Computed values

ZrTaIr$_6$ (No. 123) | DFT (r2SCAN) | mean Bader basin volume (Zr): 10.8 Å³ | mean Bader basin volume (Ta): 11.1 Å³ | mean Bader basin volume (Ir): 16.5 Å³
TaWCr$_2$ (No. 225) | DFT (r2SCAN) | mean Bader basin volume (Ta): 14.7 Å³ | mean Bader basin volume (W): 18.1 Å³ | mean Bader basin volume (Cr): 11.8 Å³